Simulation summary

GFN1-xTB (tight binding) predicts that ordered CuI₀.₇₅Cl₀.₂₅ in P4̄3m, cubic (-1.5% biaxial strain in the (001) plane, other dimensions held) has an electron band mass of 0.21 mₑ.